Q: What does r2SCAN + Landauer transport give for Sn at the (11-21)[1-100] symmetric tilt boundary in hexagonal close-packed Ru (substitutional at Ru site, 1.19 solute atoms/nm²) (remark: this method missed its lab check on pure metals' clean boundaries; may not be converged)?
A: The solute-induced increase in specific grain boundary resistance is 0.117 fΩ m², the area-normalized resistance is 0.513 fΩ m², the 1 − T̄ (T̄ = mean electron transmission probability) is 44.5 % and the area-normalized Landauer conductance is 0.8684 ×10¹⁵ S/m².

Task: estimate the LAK + Landauer transport result for Ti in the Σ11 (113) symmetric grain boundary with a [1-10] tilt axis in bcc Mo (substitutional at Mo site, 3.04 solute atoms/nm²) (remark: the same calculation in r2SCAN missed its lab check on pure metals' clean boundaries; may not be converged).
Answer: solute-induced increase in specific grain boundary resistance -0.040 fΩ m², area-normalized resistance 0.870 fΩ m², 1 − T̄ (T̄ = mean electron transmission probability) 50.6 % and area-normalized Landauer conductance 0.5814 ×10¹⁵ S/m²